Compound  Space group  Case  Theory  Remark  Result
GaIn2P3  Pmn21, No. 31  neutral gallium on the phosphorus site (next to 4 In), periodic cell with 24 atoms  DFT (r2SCAN)  -  avg. 1NN radial relaxation around the defect (+ outward, − inward) 0.050 angstrom; maximum atomic displacement in the host lattice 0.113 angstrom
Sc5Te2  Cmcm, No. 63  neutral tellurium vacancy (site 1 of 2), periodic cell with 28 atoms  DFT (r2SCAN)  -  avg. 1NN radial relaxation around the defect (+ outward, − inward) -0.100 angstrom; maximum atomic displacement in the host lattice 0.600 angstrom
Au4InSb  P2/c  neutral In-on-Sb antisite, 24-atom cell  DFT (r2SCAN)  -  avg. 1NN radial relaxation around the defect (+ outward, − inward) -0.026 angstrom; maximum atomic displacement in the host lattice 0.050 angstrom
TaNbW2C3  R3m  neutral W vacancy (3-fold site), 28-atom cell  DFT (r2SCAN)  -  avg. 1NN radial relaxation around the defect (+ outward, − inward) -0.017 angstrom; maximum atomic displacement in the host lattice 0.162 angstrom
Ba2CuF6  Cmce, No. 64  neutral fluorine vacancy (5-fold site), periodic cell with 36 atoms  DFT (r2SCAN)  -  avg. 1NN radial relaxation around the defect (+ outward, − inward) -0.060 angstrom; maximum atomic displacement in the host lattice 0.559 angstrom
SrSnS2F  P4/nmm  neutral Sn vacancy, 40-atom cell  DFT (r2SCAN)  doubtful: the result may have an error that comes from the set-up or the analysis  avg. 1NN radial relaxation around the defect (+ outward, − inward) -0.041 angstrom
CsRb2Ag3As2  R-3m  neutral Rb-on-Cs antisite, 32-atom cell  DFT (r2SCAN)  -  avg. 1NN radial relaxation around the defect (+ outward, − inward) -0.007 angstrom; maximum atomic displacement in the host lattice 0.014 angstrom
AlIn4PSb4  R3m, No. 160  neutral phosphorus on the indium site (site 2 of 4), periodic cell with 30 atoms  DFT (r2SCAN)  -  avg. 1NN radial relaxation around the defect (+ outward, − inward) -0.096 angstrom; maximum atomic displacement in the host lattice 0.305 angstrom
Cu3FrNa2P2  R-3m, No. 166  neutral phosphorus vacancy, periodic cell with 32 atoms  DFT (r2SCAN)  -  avg. 1NN radial relaxation around the defect (+ outward, − inward) 0.004 angstrom; maximum atomic displacement in the host lattice 0.157 angstrom
CoNbP  P31m, No. 157  neutral niobium vacancy, periodic cell with 27 atoms  DFT (r2SCAN)  -  avg. 1NN radial relaxation around the defect (+ outward, − inward) -0.036 angstrom; maximum atomic displacement in the host lattice 0.241 angstrom
stillwellite-type BO5PSr  -  neutral oxygen vacancy (next to 1 B and 1 P), periodic cell with 24 atoms  hybrid DFT (HSE06)  -  avg. 1NN radial relaxation around the defect (+ outward, − inward) -0.305 angstrom; maximum atomic displacement in the host lattice 0.988 angstrom
PdAl6Ge2  P31m  neutral Al vacancy (12-fold site), 27-atom cell  DFT-PBEsol  -  avg. 1NN radial relaxation around the defect (+ outward, − inward) -0.087 angstrom; maximum atomic displacement in the host lattice 0.199 angstrom
GaIr4Sc5  P4/mmm, No. 123  neutral scandium on the iridium site (site 1 of 2), periodic cell with 40 atoms  DFT-PBEsol  -  avg. 1NN radial relaxation around the defect (+ outward, − inward) 0.094 angstrom; maximum atomic displacement in the host lattice 0.102 angstrom
In7NP6  Imm2, No. 44  neutral phosphorus on the indium site (site 4 of 4), periodic cell with 28 atoms  DFT (r2SCAN)  -  avg. 1NN radial relaxation around the defect (+ outward, − inward) -0.029 angstrom; maximum atomic displacement in the host lattice 0.699 angstrom
CN5Nb5W  Cm, No. 8  neutral nitrogen vacancy (site 5 of 5), periodic cell with 36 atoms  DFT (r2SCAN)  -  avg. 1NN radial relaxation around the defect (+ outward, − inward) 0.001 angstrom; maximum atomic displacement in the host lattice 0.031 angstrom
AsGeRu2Sr  I4mm, No. 107  neutral arsenic vacancy, periodic cell with 25 atoms  DFT (r2SCAN)  -  avg. 1NN radial relaxation around the defect (+ outward, − inward) -0.163 angstrom; maximum atomic displacement in the host lattice 0.575 angstrom